When a neutral vacancy on the O sublattice (V_O) in glaserite-type Rb1.5Na0.5RuO4 is calculated with r2SCAN, the net moment change per monovacancy (ΔM_vac) is 0.00 Bohr magnetons.
When interstitial Na (Na_i) in sillenite-type Bi12GeO20 is calculated with the study of a defect (r2SCAN, against HSE06's band edges, with one trapped carrier's self-interaction removed), the defect formation energy E_f (EF at midgap, most favorable chemical potentials) is 1.04 eV and the interstitial formation energy at mid-gap (elemental reference) is -0.57 eV.
We ran OFR2 on Hf2CN (space group R-3m) and found that its net magnetization is 0.00 μB per atom.
When the (100) facet of AgAuS2 (silver gold sulfide) (space group C2/m) is calculated with r2SCAN+rVV10, the surface energy is 0.34 J/m².
We ran r2SCAN+rVV10 on the (100) facet of SrYScTe4 (strontium yttrium scandium telluride) (space group Pnma) (against: water) and found that its semilocal ionization energy is 4.32 eV and its electron affinity at the semilocal level is 3.61 eV.
We ran PBEsol on the (101) facet of ordered Hf0.5Ti2.5C2 (space group C2/m) and found that its surface energy is 2.19 J/m².
When FeCo6 intermetallic (space group I4/mmm) is calculated with r2SCAN, the modulus of rigidity (G) is 109 GPa and the Young's modulus (Y) is 277 GPa.
We ran r2SCAN on TaRhP (tantalum rhodium phosphide) (space group Pnma) and found that its modulus of rigidity (G) is 82 GPa and its Young's modulus (Y) is 222 GPa.
When interstitial N (N_i) in Tb4Pb2C (terbium lead carbide) (space group I4/mmm) is calculated with r2SCAN (remark: 4f moments left out), the binding energy of an extra nitrogen atom to the host lattice is 1.97 eV, the ΔV_rel(N_i) is 4.5 Å^3 and the change in total magnetic moment of the cell on adding one N atom is 0.00 Bohr magnetons.
When AgIn2AsS2 (space group Cc) is calculated with r2SCAN+rVV10, the bulk elastic modulus is 59 GPa.
When A15 V3As (space group Pm-3n) is calculated with PBEsol, the bulk elastic modulus is 213 GPa.
When interstitial Ni (Ni_i) in Ta3Ge (tantalum germanide) (space group P42/n) is calculated with LDA, the binding energy of an extra nickel atom to the host lattice is -1.84 eV, the ΔV_rel(Ni_i) is 13.2 Å^3 and the change in total magnetic moment of the cell on adding one Ni atom is 0.00 Bohr magnetons.
When Ti2ZnGa3 (space group Cmmm) is calculated with r2SCAN, the D_calc is 6.76 g/cm^3, the E_hull (compound itself excluded from the hull) is -4 meV atom⁻¹, the cohesive energy (E_coh) is 3.69 eV per atom and the density of states at the Fermi level is 0.42 per eV per atom.
When Cs3Ca2Br7 (cesium calcium bromide) (space group I4/mmm) is calculated with r2SCAN, the bulk elastic modulus is 18 GPa.
When NaSbSe2 (space group R-3m) is calculated with derived from r2SCAN+rVV10, and from the RPA on the lowest face (on RPBE's orbitals, with r2SCAN+rVV10's relaxation), the Griffith fracture toughness (RPA) is 0.188 MPa √m.
When the (103) facet of SrRhBi2 intermetallic (space group Immm) is calculated with r2SCAN+rVV10, the work function is 3.51 eV.